Simulation summary

Formula, Symmetry, Case, Functional, Remark, Result
monoclinic RbZnInAs2, C2/m, "(100) face, 20.2 Å film", SG4, -, ionization energy 3.62 eV
trigonal ordered W0.75Mo0.25Se0.25Te1.75, P3m1, "As_Te (site 3 of 7), 1 in 21", r2SCAN+rVV10, -, a-axis lattice constant 3.504 Å; lattice parameter c 27.93 Å; average bond length at the dopant site (3 nearest neighbors) 2.516 Å; ΔV/V (per-atom volumes) -1.041 %
tetragonal MgTl2SiTe4, I-42m, "(100) face, 12.5 Å film", HISS, -, computed min. direct gap 1.484 eV
trigonal CaZn2O3, P3m1, "Ga_Zn (site 2 of 2), 1 in 8", PBEsol, -, substitution energy -0.36 eV
trigonal Co3PdNi2, P3m1, "(11-20) face, 6.3 Å film", r2SCAN+rVV10, -, DOS within ~0.2 eV of E_F 0.841 states/eV per atom; spin polarization ratio near the Fermi energy -65.30 %; maximum atom-resolved spin moment 2.173 Bohr magnetons
tetragonal Pd3NiSe4, P4_2/m, "v_Se^0, 32-atom cell", r2SCAN+rVV10, "doubtful: the average over energy may be far from the value at the Fermi level itself, and can even change the other way", DOS within ~0.4 eV of E_F 0.304 states/eV per atom
PtIn2, Fm-3m, "(311) surface, 3.8 Å film", LDA, doubtful: it includes the strain energy of another functional's geometry, surface energy σ 1.33 J/m^2
trigonal Pb2SnSTe2, P-3m1, "Se_S, 1 in 4", HISS+SOC, -, computed electronic gap between occupied and empty levels 0.053 eV
orthorhombic TaCo2B4, Immm, "v_Ta^0, 35-atom cell, from the pure elements", r2SCAN, -, E_f 3.51 eV
hexagonal BaSn3O4, P-62c, -, SCAN+rVV10, doubtful: it includes the strain energy of another functional's geometry, E_form -1.92 eV per atom
tetragonal BaMg4Ge3, P4/mmm, "v_Ge^0 (5-fold site), 32-atom cell", PBEsol, -, DOS within ~0.4 eV of E_F 0.207 states/eV per atom
ZrRuIn, -, "(010)-cut slab, about 12 Å thick ({001} on the underlying tetragonal axes)", TASK, -, computed VBM–CBM gap 0.00 eV
monoclinic Sc5Si6, P2/m, "Mg_Sc (site 2 of 3), 1 in 20", r2SCAN, -, DOS within ~0.4 eV of E_F 0.410 states/eV per atom
triclinic CsHIF7, P-1, "(010) face, 15.5 Å film", HSEsol+SOC, -, computed min. direct gap 5.952 eV
orthorhombic La2Ni3IrGe4, Cmm2, "As_Ge (next to 2 Ir and 2 Ni), 1 in 12", MACE-MPA-0 (machine-learned potential), -, substitution energy -0.12 eV
Pd7Ag6, R-3m, -, r2SCAN+SOC, -, DOS within ~0.4 eV of E_F 0.572 states/eV per atom
cubic VRuRhZn, F-43m, "(110) face, 4.2 Å film", r2SCAN, doubtful, DOS within ~0.2 eV of E_F 0.640 states/eV per atom
monoclinic AlB5N6, C2, "(100) face, 11.9 Å film", HSE06, -, mean NN distance 1.553 Å; slab thickness d between the centres of the outermost atoms 10.82 Å; minimum interatomic distance 1.488 Å
rhombohedral Nb3N2, R-3c, "(10-11) face, 8.7 Å film", PBEsol, -, electron work function 3.35 eV
orthorhombic SrAuIn, Pnma, "(010) face, 4.7 Å film", HSE06, -, DOS within ~0.2 eV of E_F 0.501 states/eV per atom
triclinic Ca3PtZn3, P-1, "Ag_Pt, 1 in 4", r2SCAN, -, DOS within ~0.4 eV of E_F 0.580 states/eV per atom
tetragonal AuAg8, I4/mmm, "(100) face, 17.2 Å film", PBEsol, -, DOS within ~0.2 eV of E_F 0.345 states/eV per atom
two-layer pseudowollastonite (calcium metasilicate), -, "Sb_Si (site 1 of 2), 1 in 6", PBEsol, -, net spin magnetisation per cell 1 Bohr magnetons; maximum atom-resolved spin moment 0.265 Bohr magnetons
monoclinic Ti2Sn3S6Se4, C2/m, "isolated sheet, 2 layers", r2SCAN+D3(BJ), -, cleavage energy E_cl 0.33 J/m^2